DFT results

transition-state theory on rev-vdW-DF2//r2SCAN+rVV10 gives the reaction [C2H3O2]* + MoOCl4 → Cl* + [C2H3O2]MoOCl3* at a full inhibitor layer of acetic acid (bound by AcOH → C2H3O2* + ½ H2; 5.6 per nm²) on bare TiN(100) slab (supercell area 1.78 nm², p_gas = 10 Pa) (remark: not checked against measurements; an unconfirmed saddle; each molecule is taken to wait as the bound ion; with estimated vibrations) a base-10 logarithm of the reverse rate coefficient in s⁻¹ at 400 °C of -0.4.
r2SCAN+rVV10 gives Cl adsorbed on the clean m-HfO₂(001) surface (areal density of adsorbates: 0.95 nm⁻²) (remark: the surface is metastable, as it has a lower form; a bond of the surface opens) an adsorbate net charge from Bader analysis of -0.63 e, a vacuum-level change caused by the adsorbate of 0.37 eV and an absolute value of the Hirshfeld magnetic moment on the adsorbate of 0.10 μB.